DFT results

WMo2S4Te2 in Cm, #8 / HSE06+D3(BJ) / theoretical band gap: 1.21 eV
VTe2 in P-6m2, -1% biaxial strain in the (0001) plane / DFT (r2SCAN) / magnetization M: 0.33 Bohr magnetons per atom
GeO2 in I41/amd / DFT (r2SCAN) / softest optical mode frequency at q = 0 (negative if unstable): 202.0 1/cm
Na2HfF6 (sodium hexafluorohafnate(IV)) in P-31m, #162 / SCAN / atomic volume: 13.7 Å3/atom
NaBeAs in P63/mmc, #194 / DFT (r2SCAN) / static dielectric constant ε_0: 10.9
orthorhombic silicon(IV) selenide in Ibam, #72, at 2 GPa / HSE06+D3(BJ) / theoretical band gap: 2.32 eV [observed: SiSe2 (phase not stated) at ambient pressure: band gap 2.4 eV]
wurtzite cadmium(II) selenide in P63mc, #186, -1% strain applied along the [1-100] axis / DFT (r2SCAN) / mean lateral strain ε_lat: 0.364 %
InGaBr6 in C2, #5 / rVV10 / formation energy: -1.04 eV per atom
NbPt2Al3 in P4/mmm, #123 / TM / formation energy: -0.71 eV per atom
LaY3Ag2 in P4/mmm, #123 / DFT (PBEsol) / electronic DOS in a window of about ±0.4 eV centered on the Fermi energy: 1.107 states/eV per atom
NaLiSn2Br6 in R3, #146 / HISS+SOC / theoretical direct band gap: 3.882 eV / hole effective mass (harmonic mean over directions): 1.138 m0 / Hill-averaged shear modulus G_H: 4.11 GPa / aggregate Young's modulus Y (VRH): 10.70 GPa / elastic stiffness constant C11: 16.53 GPa / elastic stiffness constant C12: 9.42 GPa
SrHfF6 in Fm-3m, #225, same cell size and shape as CaHfF6 / DFT (PBEsol) / softest optical mode frequency at q = 0 (negative if unstable): -102.0 1/cm / mean clamped-ion dielectric constant: 1.951 / isotropically averaged refractive index n(λ → ∞): 1.397 / optical birefringence (extraordinary minus ordinary): 0.000